Relaxed structures from a DFT study of interstitial H in amorphous In-Sc oxide (In:Sc = 5:1)

They can include metastable forms and reference structures, such as a clean host or a free molecule. Learned potentials proposed many of the starting structures, and made any amorphous part.

A periodic cell (HIn50O90Sc10, charge +1), relaxed in HSE06:
151
Lattice="12.5252 0 0 0 12.5252 0 0 0 12.5252" pbc="T T T"
In 1.232 9.686 0.032
O 0.79 7.601 0.087
O 3.452 9.676 0.116
O 11.599 9.77 0.103
In 3.66 11.845 0.119
Sc 4.297 2.773 0.215
O 8.434 11.349 0.203
O 8.479 1.703 0.285
In 0.737 0.936 0.427
In 2.396 5.856 0.531
In 7.128 9.695 0.588
O 5.724 11.83 0.56
O 11.035 0.111 0.658
O 2.876 1.341 0.749
O 9.307 4.883 0.843
In 7.601 3.62 0.948
O 11.839 2.897 1.134
O 3.547 4.257 1.287
O 6.541 5.714 1.264
O 5.84 2.669 1.444
In 11.434 4.985 1.391
In 8.986 0.197 1.845
In 8.462 6.574 1.789
O 10.829 7.14 1.803
O 8.445 8.621 1.81
O 3.604 6.852 1.881
In 3.891 8.804 1.886
O 0.847 5.743 2.006
O 1.64 9.228 2.174
O 5.812 9.698 2.237
O 3.386 11.518 2.275
Sc 0.185 7.793 2.4
O 0.601 0.371 2.497
In 4.776 5.33 2.624
In 5.444 11.855 2.679
In 2.553 1.108 3.039
O 8.021 3.147 3.026
O 7.291 0.325 3.08
O 10.342 1.136 3.175
In 12.037 2.328 3.231
O 9.544 11.148 3.222
Sc 11.519 11.667 3.232
O 11.68 9.532 3.347
Sc 9.633 9.151 3.363
O 4.536 1.135 3.533
Sc 6.226 2.264 3.466
O 1.463 2.842 3.537
O 11.389 4.464 3.504
O 8.686 6.129 3.827
In 2.376 10.442 3.78
O 5.747 6.937 3.933
In 1.169 4.918 3.96
O 3.835 8.952 4.017
O 5.564 4.09 4.175
O 0.05 6.937 4.292
In 5.992 9.102 4.28
O 3.169 5.318 4.438
In 9.25 2.556 4.496
O 8.008 9.511 4.646
In 10.599 6.056 4.656
O 5.721 11.275 4.746
In 7.807 11.727 4.931
O 2.649 12.275 4.888
In 6.979 5.531 4.963
O 11.93 11.946 5.114
In 3.973 7.159 5.198
O 10.228 8.135 5.243
O 11.174 2.445 5.343
In 12.262 8.698 5.428
O 1.34 9.902 5.439
O 6.166 1.62 5.489
Sc 4.532 0.443 5.657
O 8.791 0.864 5.742
In 4.084 4.005 5.871
O 8.086 3.841 5.962
O 0.846 4.519 6.046
O 3.402 2.127 6.251
O 5.499 8.582 6.302
In 1.196 11.81 6.313
In 10.793 0.567 6.406
O 2.369 7.396 6.434
O 5.157 5.7 6.453
In 8.498 8.687 6.546
O 7.703 6.697 6.669
O 10.651 5.422 6.758
Sc 7.149 2.218 7.032
In 11.828 3.558 7.003
O 7.734 10.722 6.989
O 0.523 0.894 7.397
In 1.62 5.747 7.487
O 4.871 12.021 7.483
In 8.712 5.145 7.585
O 12.487 8.428 7.559
In 5.749 10.182 7.701
O 10.572 11.536 7.808
In 5.83 7.128 7.914
O 10.64 2.068 7.983
In 2.26 2.291 7.996
In 2.332 8.8 7.963
O 1.75 10.747 8.023
O 3.055 4.302 8.088
O 9.852 8.602 8.109
Sc 11.121 6.972 8.328
O 8.026 0.907 8.381
O 5.595 2.284 8.366
O 7.895 3.619 8.691
O 7.166 8.631 8.654
O 4.394 8.867 8.734
In 8.693 11.397 8.733
O 0.434 3.074 8.787
In 11.532 9.927 8.833
H 7.334 0.527 9.04
O 12.523 5.717 8.953
O 2.412 6.942 9.051
In 12.069 0.984 9.327
O 9.379 6.219 9.3
In 4.854 0.484 9.403
O 2.754 0.921 9.436
In 9.241 2.259 9.455
O 5.671 5.827 9.54
Sc 8.729 8.248 9.84
In 3.526 5.377 9.942
O 6.889 11.943 9.881
In 6.114 3.562 9.956
In 1.988 11.469 9.953
O 12.301 11.504 10.039
O 11.556 8.088 10.121
O 9.535 10.146 10.201
O 1.885 9.234 10.43
O 10.061 0.646 10.504
In 12.474 4.127 10.549
In 0.942 7.206 10.503
O 4.042 11.324 10.573
O 10.267 3.522 10.744
In 4.187 8.958 10.832
O 5.651 1.658 11.14
O 0.025 1.94 11.224
O 4.501 4.055 11.182
O 1.672 5.185 11.172
Sc 9.344 5.337 11.236
O 7.389 4.565 11.433
O 3.903 6.863 11.527
O 9.017 7.341 11.701
O 6.212 8.459 11.706
In 10.519 11.284 11.675
In 7.064 0.276 11.816
O 11.408 5.611 11.817
In 5.932 6.272 11.781
O 1.574 11.721 12.116
In 10.546 1.988 12.246
In 11.011 7.809 12.252

A periodic cell (HIn50O90Sc10, charge +1), relaxed in r2SCAN:
151
Lattice="12.5252 0 0 0 12.5252 0 0 0 12.5252" pbc="T T T"
O 0.797 7.541 0.145
In 1.226 9.644 0.088
In 3.58 11.847 0.142
O 8.413 1.646 0.247
O 3.451 9.651 0.152
O 11.59 9.727 0.189
O 8.397 11.266 0.189
Sc 4.156 2.836 0.314
In 0.656 0.956 0.407
O 5.577 12.337 0.457
O 11.019 0.114 0.607
In 2.335 5.892 0.602
In 7.245 9.529 0.552
O 2.764 1.379 0.748
O 9.282 4.836 0.786
In 7.545 3.59 0.872
O 11.865 2.845 1.074
O 6.506 5.677 1.305
O 5.772 2.692 1.424
O 3.494 4.296 1.36
In 11.389 4.923 1.4
In 8.997 0.195 1.847
In 8.459 6.478 1.828
O 10.828 7.083 1.845
O 8.444 8.521 1.862
In 3.952 8.757 1.895
O 0.787 5.64 2.088
O 3.505 6.829 2.053
O 5.847 9.788 2.129
O 1.659 9.202 2.204
O 3.387 11.548 2.267
Sc 0.193 7.754 2.444
O 0.598 0.351 2.497
In 5.465 11.921 2.585
In 4.774 5.308 2.74
O 8.034 3.104 2.91
O 9.696 11.047 2.918
In 2.555 1.098 3.024
O 7.311 0.298 3.071
O 10.374 1.118 3.17
In 12.092 2.288 3.206
Sc 11.576 11.586 3.192
Sc 9.651 9.134 3.367
O 11.753 9.446 3.393
O 4.538 1.186 3.524
Sc 6.268 2.268 3.463
O 1.496 2.863 3.5
O 11.033 4.308 3.476
In 2.411 10.429 3.787
O 8.7 6.19 3.861
O 5.792 6.995 3.91
In 1.362 4.91 4.018
O 3.897 8.972 4.014
In 9.426 2.77 4.346
O 5.689 4.068 4.281
O 0.089 6.865 4.332
In 6.043 9.181 4.263
O 3.328 5.264 4.532
O 8.057 9.679 4.63
In 10.627 6.054 4.653
O 5.621 11.288 4.678
O 2.608 12.279 4.857
In 7.007 5.611 4.996
O 11.899 11.803 5.138
In 7.605 11.943 5.092
In 4.018 7.185 5.216
O 11.325 2.401 5.324
O 10.252 8.143 5.26
O 6.276 1.419 5.443
In 12.3 8.685 5.447
O 1.436 9.845 5.494
Sc 4.488 0.447 5.625
O 8.845 1.012 5.669
O 8.269 3.93 5.858
O 0.895 4.517 6.048
In 4.345 3.931 6.217
In 10.779 0.575 6.313
O 3.39 2.068 6.279
O 5.603 8.674 6.314
In 1.191 11.773 6.316
O 2.386 7.377 6.446
O 5.194 5.836 6.485
In 8.509 8.783 6.522
O 7.752 6.77 6.67
O 10.756 5.458 6.759
Sc 7.32 2.311 6.867
In 11.872 3.544 6.993
O 7.779 10.83 7.023
O 0.564 0.867 7.416
O 4.864 11.995 7.445
In 8.803 5.227 7.533
In 1.67 5.721 7.517
O 0.007 8.454 7.599
O 5.665 3.076 7.706
In 5.855 10.195 7.831
In 5.833 7.188 7.944
O 10.591 11.73 7.92
O 10.624 2.086 7.951
In 2.256 2.23 8.03
In 2.322 8.794 7.968
O 9.893 8.635 8.066
O 1.738 10.755 8.069
O 3.068 4.264 8.158
Sc 11.163 6.994 8.326
O 7.824 1.056 8.4
O 8.008 3.764 8.686
O 7.206 8.629 8.676
O 0.45 3.072 8.775
O 4.4 8.861 8.752
In 11.462 9.96 8.82
In 8.62 11.648 8.818
O 0.021 5.724 8.995
O 2.447 6.922 9.111
In 11.946 0.886 9.238
O 9.426 6.274 9.3
In 4.833 0.162 9.397
In 9.197 2.279 9.413
O 2.847 0.887 9.499
H 6.907 1.328 9.452
O 5.592 5.899 9.604
In 6.114 3.779 9.67
Sc 8.786 8.29 9.826
O 6.728 11.505 9.885
In 1.906 11.448 10.005
In 3.474 5.288 10.056
O 12.244 11.47 10.108
O 11.519 8.104 10.159
O 9.536 10.19 10.16
O 6.275 1.602 10.267
O 9.812 0.564 10.484
In 12.441 4.078 10.547
In 0.907 7.171 10.522
O 1.854 9.193 10.485
O 3.959 11.208 10.618
O 10.24 3.516 10.738
In 4.128 8.896 10.85
O 4.489 3.728 11.046
O 12.438 1.855 11.133
O 1.642 5.113 11.24
Sc 9.313 5.346 11.192
O 7.342 4.605 11.391
In 7.162 0.137 11.677
O 3.879 6.764 11.651
O 8.963 7.369 11.722
O 6.155 8.419 11.713
In 10.528 11.223 11.688
O 11.383 5.609 11.82
In 5.967 6.286 11.819
In 10.47 1.967 12.206
O 1.515 11.7 12.151
In 10.985 7.77 12.293

A periodic cell (HIn50O90Sc10, charge +1), relaxed in HSE06:
151
Lattice="12.5252 0 0 0 12.5252 0 0 0 12.5252" pbc="T T T"
O 0.808 7.543 0.122
In 1.224 9.642 0.073
O 11.595 9.719 0.135
In 3.567 11.843 0.145
O 8.422 1.635 0.24
O 3.442 9.651 0.151
O 8.377 11.261 0.203
Sc 4.152 2.846 0.325
In 0.662 0.946 0.401
O 5.547 12.353 0.473
O 11.021 0.111 0.584
In 2.338 5.899 0.6
In 7.248 9.519 0.581
O 2.761 1.38 0.754
O 9.276 4.847 0.79
In 7.553 3.588 0.88
O 11.847 2.853 1.072
O 6.515 5.682 1.314
O 5.776 2.706 1.42
O 3.497 4.309 1.361
In 11.393 4.93 1.395
In 8.459 6.468 1.849
O 10.844 7.077 1.81
In 8.987 0.201 1.853
O 8.451 8.505 1.874
In 3.938 8.774 1.897
O 3.552 6.841 1.996
O 0.796 5.655 2.092
O 5.838 9.791 2.137
O 1.644 9.203 2.195
O 3.38 11.542 2.272
Sc 0.174 7.763 2.447
O 0.589 0.36 2.489
In 5.45 11.922 2.592
In 4.771 5.323 2.742
O 8.029 3.078 2.915
O 9.687 11.072 2.938
In 2.541 1.098 3.032
O 7.294 0.292 3.067
O 10.374 1.126 3.159
In 12.076 2.305 3.192
Sc 11.563 11.615 3.216
Sc 9.635 9.163 3.379
O 11.724 9.46 3.384
O 4.524 1.185 3.528
Sc 6.254 2.271 3.462
O 1.476 2.858 3.505
O 11.035 4.315 3.469
In 2.405 10.426 3.785
O 8.7 6.149 3.869
O 5.787 6.996 3.932
In 1.366 4.905 4.011
O 3.883 8.965 4.01
O 5.682 4.076 4.276
O 0.059 6.881 4.325
In 6.025 9.18 4.266
In 9.414 2.76 4.354
O 3.319 5.289 4.514
O 8.033 9.672 4.638
In 10.623 6.048 4.658
O 5.615 11.288 4.68
O 2.609 12.274 4.865
In 6.999 5.606 5.001
O 11.902 11.848 5.148
In 7.587 11.945 5.093
In 4.011 7.183 5.227
O 10.231 8.147 5.247
O 11.303 2.406 5.327
O 6.269 1.422 5.446
In 12.274 8.685 5.441
O 1.381 9.865 5.45
Sc 4.485 0.45 5.628
O 8.838 0.998 5.663
O 8.259 3.916 5.87
O 0.877 4.551 6.037
In 4.362 3.928 6.248
In 10.764 0.579 6.328
O 3.405 2.075 6.305
O 5.578 8.657 6.31
In 1.193 11.765 6.323
O 5.179 5.836 6.491
O 2.395 7.383 6.471
In 8.499 8.77 6.519
O 7.744 6.757 6.671
O 10.743 5.451 6.758
Sc 7.317 2.302 6.877
In 11.88 3.546 6.98
O 7.755 10.813 7.022
O 0.59 0.837 7.459
In 8.799 5.222 7.536
In 1.679 5.713 7.519
O 4.907 11.998 7.452
O 12.508 8.489 7.588
O 5.69 3.099 7.717
In 5.833 10.17 7.793
O 10.55 11.706 7.897
O 10.657 2.08 7.952
In 2.263 2.217 8.05
In 5.831 7.176 7.953
In 2.336 8.778 8
O 1.869 10.755 8.032
O 9.877 8.616 8.059
O 3.066 4.26 8.164
Sc 11.168 6.996 8.332
O 7.853 1.062 8.406
O 8.027 3.764 8.705
O 7.199 8.618 8.668
O 0.461 3.09 8.758
O 4.417 8.846 8.77
In 11.422 9.96 8.809
In 8.597 11.644 8.802
O 0.03 5.732 8.982
O 2.448 6.906 9.115
In 11.956 0.887 9.257
O 9.433 6.268 9.293
In 4.85 0.137 9.404
In 9.224 2.276 9.4
O 2.878 0.873 9.492
H 6.897 1.338 9.496
O 5.595 5.888 9.605
In 6.128 3.784 9.686
Sc 8.785 8.283 9.81
O 6.754 11.538 9.924
In 1.926 11.433 9.978
In 3.482 5.282 10.062
O 11.532 8.094 10.141
O 9.536 10.196 10.148
O 12.274 11.455 10.052
O 6.267 1.603 10.276
O 9.902 0.586 10.468
In 12.45 4.083 10.535
In 0.916 7.17 10.515
O 1.874 9.187 10.469
O 3.967 11.205 10.629
O 10.245 3.511 10.739
In 4.14 8.893 10.862
O 12.469 1.87 11.135
O 4.494 3.727 11.054
O 1.646 5.117 11.239
Sc 9.321 5.345 11.195
O 7.341 4.618 11.405
O 3.893 6.759 11.634
In 7.136 0.134 11.712
O 8.984 7.373 11.691
In 10.529 11.226 11.672
O 11.386 5.597 11.815
In 5.965 6.285 11.836
O 6.156 8.414 11.752
O 1.517 11.696 12.132
In 10.484 1.962 12.195
In 10.993 7.762 12.271

A periodic cell (HIn50O90Sc10, charge +1), relaxed in r2SCAN:
151
Lattice="12.5252 0 0 0 12.5252 0 0 0 12.5252" pbc="T T T"
O 0.87 7.551 0.044
In 1.269 9.648 0.01
O 3.462 9.646 0.098
In 3.651 11.835 0.112
O 11.642 9.725 0.17
O 8.453 11.321 0.173
O 8.449 1.689 0.274
Sc 4.232 2.796 0.259
In 0.71 0.949 0.395
In 2.397 5.886 0.51
O 5.705 11.993 0.513
O 11.065 0.119 0.634
In 7.218 9.656 0.605
O 2.846 1.349 0.732
O 9.338 4.813 0.802
In 7.586 3.603 0.967
O 11.906 2.865 1.085
O 3.504 4.268 1.312
In 11.479 4.954 1.353
O 4.114 6.81 1.406
O 5.801 2.658 1.455
O 6.635 5.579 1.518
In 8.977 0.212 1.839
In 8.577 6.513 1.82
O 10.847 7.093 1.793
O 8.448 8.557 1.865
In 3.969 8.774 1.859
O 0.9 5.766 2.005
O 1.726 9.12 2.159
O 5.858 9.755 2.214
O 3.391 11.512 2.249
Sc 0.184 7.796 2.421
O 0.615 0.356 2.481
In 5.464 11.887 2.634
In 4.737 5.262 2.753
O 9.678 11.084 2.93
In 2.56 1.095 3.023
O 8.013 3.154 3.033
O 7.313 0.311 3.114
O 10.348 1.152 3.163
In 12.068 2.311 3.213
Sc 11.571 11.628 3.161
Sc 9.652 9.179 3.36
O 11.763 9.497 3.356
O 4.54 1.151 3.531
Sc 6.24 2.245 3.503
O 1.493 2.843 3.502
O 11.382 4.44 3.462
In 2.407 10.406 3.755
O 8.75 6.113 3.86
O 5.78 6.963 3.949
In 1.223 4.902 3.951
O 3.87 8.908 3.957
O 3.199 5.45 4.247
O 5.587 4.029 4.337
O 0.074 6.926 4.3
In 6.037 9.141 4.276
In 9.318 2.622 4.467
O 8.052 9.683 4.632
In 10.654 6.052 4.674
O 5.614 11.272 4.716
O 2.623 12.259 4.837
In 7.019 5.552 4.948
In 7.611 11.89 5.112
O 11.898 11.857 5.106
In 3.97 7.161 5.191
O 10.246 8.165 5.243
O 11.243 2.447 5.331
In 12.29 8.711 5.435
O 6.247 1.447 5.493
O 1.416 9.868 5.453
Sc 4.489 0.405 5.644
O 8.833 0.938 5.738
O 8.165 3.888 5.957
O 0.813 4.54 6.003
O 3.355 2.037 6.246
In 4.388 3.824 6.258
O 5.572 8.751 6.307
In 1.188 11.791 6.281
In 10.807 0.577 6.363
O 5.123 5.79 6.447
O 2.344 7.424 6.396
In 8.527 8.784 6.514
O 7.709 6.773 6.641
O 10.67 5.458 6.771
Sc 7.241 2.251 7.011
In 11.819 3.576 7.02
O 7.782 10.799 7.046
O 0.508 0.868 7.389
In 1.623 5.749 7.429
O 4.903 12.067 7.489
In 8.711 5.218 7.587
O 12.505 8.472 7.58
In 5.824 7.293 7.819
O 5.579 2.984 7.898
In 5.866 10.268 7.911
O 10.581 11.701 7.92
O 10.603 2.096 7.974
In 2.215 2.212 7.997
O 3.007 4.253 8.049
In 2.318 8.819 7.953
O 1.802 10.795 8.009
O 9.86 8.629 8.085
H 5.415 5.054 8.257
Sc 11.126 6.994 8.318
O 7.831 1.032 8.463
O 7.168 8.613 8.74
O 4.412 8.87 8.709
O 0.427 3.065 8.771
O 7.956 3.765 8.81
In 11.459 9.962 8.83
In 8.628 11.65 8.835
O 12.523 5.716 8.943
O 2.427 6.91 9.003
O 5.538 5.58 9.074
In 11.949 0.904 9.275
O 9.394 6.276 9.313
In 4.931 0.327 9.424
In 9.173 2.243 9.45
O 2.854 0.919 9.467
In 3.447 5.261 9.922
Sc 8.766 8.291 9.861
O 6.743 11.505 9.884
In 6.167 3.561 9.957
In 1.971 11.485 9.951
O 11.541 8.101 10.127
O 12.296 11.475 10.085
O 9.561 10.185 10.18
In 0.941 7.189 10.445
O 1.895 9.213 10.386
O 9.923 0.573 10.506
In 12.428 4.1 10.529
O 4.02 11.256 10.572
O 5.875 1.617 10.836
O 10.213 3.517 10.756
In 4.208 8.95 10.803
O 4.446 3.9 11.107
O 12.479 1.89 11.152
O 1.66 5.139 11.174
Sc 9.258 5.346 11.213
O 3.99 6.803 11.288
O 7.229 4.75 11.494
In 7.141 0.168 11.677
O 9.016 7.359 11.742
In 10.561 11.24 11.699
O 11.401 5.607 11.791
O 6.165 8.428 11.837
O 1.57 11.707 12.118
In 10.511 1.984 12.232
In 11.035 7.773 12.239
In 5.774 6.355 12.275

A periodic cell (HIn50O90Sc10, charge +1), relaxed in HSE06:
151
Lattice="12.5252 0 0 0 12.5252 0 0 0 12.5252" pbc="T T T"
O 0.881 7.557 0.015
O 3.453 9.646 0.096
O 11.642 9.719 0.115
In 3.625 11.837 0.118
O 8.419 11.311 0.191
O 8.455 1.682 0.283
Sc 4.212 2.811 0.282
In 0.704 0.937 0.394
In 2.393 5.904 0.517
O 5.643 12.104 0.53
O 11.061 0.114 0.612
In 7.253 9.613 0.634
O 2.822 1.358 0.745
O 9.33 4.822 0.806
In 7.587 3.603 0.978
O 11.877 2.874 1.088
O 3.508 4.299 1.304
In 11.486 4.962 1.344
O 4.117 6.833 1.392
O 5.793 2.696 1.46
O 6.643 5.596 1.526
In 8.963 0.216 1.845
O 10.863 7.086 1.762
In 8.589 6.49 1.861
O 8.465 8.527 1.895
In 3.963 8.787 1.854
O 0.894 5.785 1.996
O 1.711 9.123 2.151
O 5.858 9.772 2.205
O 3.382 11.508 2.255
Sc 0.169 7.804 2.432
O 0.6 0.366 2.478
In 5.449 11.899 2.631
In 4.733 5.293 2.747
In 2.541 1.097 3.035
O 8.001 3.137 3.044
O 9.665 11.109 2.954
O 7.297 0.314 3.115
O 10.348 1.159 3.152
In 12.05 2.334 3.205
Sc 11.556 11.659 3.188
O 11.733 9.511 3.35
Sc 9.645 9.206 3.381
O 4.522 1.154 3.535
Sc 6.216 2.258 3.504
O 1.473 2.843 3.509
O 11.417 4.464 3.457
In 2.403 10.406 3.75
In 1.217 4.907 3.94
O 8.757 6.061 3.881
O 3.867 8.914 3.947
O 5.782 6.97 3.967
O 3.166 5.531 4.172
O 5.564 4.046 4.336
O 0.049 6.944 4.301
In 6.02 9.147 4.275
In 9.291 2.588 4.476
O 8.031 9.675 4.64
In 10.658 6.043 4.689
O 5.614 11.278 4.71
O 2.624 12.256 4.846
In 7.007 5.545 4.956
In 7.604 11.876 5.103
O 11.901 11.898 5.117
In 3.958 7.165 5.188
O 10.227 8.166 5.235
O 11.212 2.457 5.333
In 12.267 8.713 5.436
O 1.367 9.885 5.409
O 6.236 1.463 5.493
Sc 4.491 0.406 5.645
O 8.831 0.909 5.726
O 8.152 3.873 5.971
O 0.808 4.569 6
O 3.374 2.038 6.279
In 4.421 3.806 6.302
O 5.557 8.737 6.305
In 1.192 11.782 6.286
In 10.8 0.579 6.383
O 5.09 5.789 6.446
O 2.36 7.426 6.426
In 8.512 8.765 6.516
O 7.699 6.75 6.645
O 10.662 5.446 6.775
Sc 7.244 2.241 7.013
In 11.831 3.576 7.006
O 7.764 10.776 7.04
O 0.53 0.844 7.419
In 1.646 5.739 7.438
O 4.943 12.07 7.492
In 8.709 5.205 7.593
O 12.485 8.495 7.571
In 5.815 7.279 7.817
O 5.622 3.022 7.898
In 5.854 10.247 7.884
O 10.547 11.669 7.894
O 10.639 2.088 7.979
In 2.223 2.2 8.016
In 2.337 8.803 7.984
O 1.9 10.786 7.976
O 3.011 4.242 8.067
O 9.85 8.607 8.076
H 5.428 5.028 8.273
Sc 11.133 6.992 8.324
O 7.88 1.029 8.438
O 7.167 8.592 8.724
O 4.429 8.861 8.726
O 0.437 3.074 8.762
O 7.982 3.762 8.841
In 11.43 9.96 8.82
In 8.61 11.636 8.815
O 0.011 5.72 8.934
O 2.435 6.893 9.017
O 5.54 5.575 9.073
In 11.973 0.915 9.292
O 9.403 6.266 9.307
In 4.939 0.294 9.435
In 9.199 2.233 9.441
O 2.873 0.895 9.457
Sc 8.77 8.282 9.84
In 3.458 5.248 9.942
In 1.986 11.466 9.927
O 6.762 11.512 9.897
In 6.185 3.562 9.974
O 12.319 11.47 10.031
O 11.553 8.092 10.111
O 9.563 10.187 10.169
In 0.947 7.185 10.437
O 1.912 9.208 10.37
O 9.974 0.585 10.503
In 12.438 4.105 10.522
O 4.02 11.249 10.587
O 5.928 1.603 10.779
O 10.216 3.51 10.76
In 4.216 8.943 10.814
O 4.436 3.849 11.092
O 12.498 1.903 11.16
O 1.666 5.145 11.181
Sc 9.265 5.343 11.215
O 4.032 6.793 11.279
O 7.225 4.76 11.508
In 7.116 0.155 11.696
O 9.03 7.366 11.71
In 10.557 11.244 11.682
O 11.401 5.598 11.783
O 6.172 8.435 11.867
O 1.563 11.701 12.104
In 10.514 1.981 12.228
In 11.039 7.766 12.22
In 5.796 6.371 12.287
In 1.265 9.646 12.523

A periodic cell (HIn50O90Sc10, charge -1), relaxed in r2SCAN:
151
Lattice="12.5252 0 0 0 12.5252 0 0 0 12.5252" pbc="T T T"
Sc 4.294 2.769 0.126
In 1.296 9.655 0.051
O 0.758 7.588 0.204
O 8.517 11.418 0.238
In 3.675 11.799 0.161
In 0.78 1.036 0.304
O 3.436 9.62 0.306
O 8.534 1.741 0.352
O 11.576 9.853 0.353
In 2.311 5.807 0.544
O 5.752 11.953 0.52
O 11.152 0.112 0.593
In 7.248 9.799 0.607
O 2.885 1.374 0.695
O 9.277 4.865 0.81
In 7.527 3.647 0.884
O 11.894 2.797 1.098
O 3.585 4.255 1.211
O 6.473 5.726 1.302
O 5.815 2.568 1.384
In 11.381 4.869 1.396
In 4.462 8.503 1.695
In 8.46 6.579 1.777
O 10.851 6.984 1.798
O 8.54 8.643 1.775
In 9.096 0.281 1.956
O 3.393 6.835 2.002
O 0.774 5.569 2.053
O 1.205 9.692 2.205
Sc 11.921 10.941 2.195
O 5.979 9.83 2.3
O 3.437 11.655 2.302
O 0.629 0.23 2.384
Sc 0.197 7.712 2.413
In 4.657 5.246 2.728
In 5.499 11.947 2.676
O 10.017 11.146 2.814
In 2.587 1.078 3.022
O 7.874 3.398 2.957
O 7.331 0.357 3.073
In 12.089 1.951 3.231
O 11.586 9.193 3.241
O 10.09 1.54 3.279
O 1.435 2.792 3.42
Sc 9.564 9.283 3.39
Sc 6.281 2.29 3.486
O 4.553 1.234 3.638
O 11.099 4.363 3.655
O 8.696 6.267 3.829
O 5.675 7.022 3.828
O 3.865 8.892 3.799
In 2.488 10.423 3.76
In 1.208 4.84 4.009
In 9.375 3.282 4.3
O 5.581 4.061 4.295
O 0.113 6.941 4.318
O 3.211 5.231 4.443
In 5.922 9.227 4.393
O 7.948 9.668 4.622
In 10.643 6.261 4.672
O 5.615 11.346 4.777
In 6.916 5.754 4.947
O 2.618 12.28 4.9
In 3.837 7.168 5.143
O 10.218 8.328 5.242
In 7.667 11.96 5.184
O 12.035 1.3 5.3
In 12.278 8.938 5.399
O 6.452 1.395 5.489
O 11.911 11.053 5.456
O 1.706 9.7 5.557
Sc 4.515 0.48 5.707
In 10.369 12.47 5.661
O 8.022 4.206 5.862
O 9.377 2.051 6.047
O 0.661 4.408 5.977
In 4.336 3.983 6.191
O 3.399 2.103 6.342
O 5.32 8.706 6.347
In 1.132 11.809 6.322
O 5.168 5.895 6.401
O 2.268 7.112 6.446
In 8.551 8.858 6.493
O 10.586 5.821 6.718
O 7.636 6.959 6.693
H 9.975 2.253 6.814
In 12.519 2.643 6.79
Sc 7.298 2.448 6.947
O 7.638 10.711 7.171
In 8.729 5.366 7.521
In 1.445 5.485 7.59
O 12.461 8.499 7.572
O 4.875 12.074 7.579
O 0.914 0.872 7.735
O 5.575 2.985 7.836
In 2.222 8.732 7.75
In 5.766 7.212 7.936
In 5.704 10.174 7.905
O 10.579 11.815 7.922
O 10.909 2.303 8.121
O 3.238 4.406 8.067
O 9.811 8.707 8.117
O 1.679 10.717 8.081
O 7.955 1.098 8.282
In 2.651 2.297 8.32
Sc 11.085 7.048 8.265
O 0.885 3.419 8.631
O 7.991 3.823 8.666
O 4.253 8.827 8.763
In 11.446 9.989 8.79
In 8.584 11.695 8.827
O 6.997 8.625 8.972
O 12.372 5.794 9.068
O 2.271 6.932 9.054
In 11.828 0.692 9.184
In 9.238 2.33 9.344
O 9.351 6.338 9.33
In 5.079 0.27 9.555
O 5.629 5.922 9.606
O 3.063 0.922 9.761
In 6.115 3.708 9.766
Sc 8.733 8.325 9.857
In 3.471 5.449 9.961
In 2.006 11.473 9.96
O 6.848 11.682 10.06
O 11.477 8.216 10.246
O 9.481 10.235 10.191
O 12.251 11.397 10.164
In 12.413 4.072 10.397
O 9.865 0.63 10.499
In 0.821 7.194 10.53
O 1.845 9.206 10.566
O 4.05 11.143 10.629
O 10.226 3.541 10.742
O 5.939 1.753 10.872
In 4.041 8.925 10.878
O 12.483 1.896 11.016
O 4.392 3.905 10.987
O 1.598 5.161 11.185
Sc 9.334 5.379 11.195
O 7.337 4.619 11.412
O 3.856 6.827 11.616
In 10.497 11.274 11.662
In 7.212 0.35 11.808
O 11.366 5.631 11.813
In 5.944 6.293 11.806
O 8.924 7.392 11.763
O 1.602 11.734 12.098
In 10.54 1.984 12.174
O 5.927 8.439 12.233
In 10.963 7.809 12.333
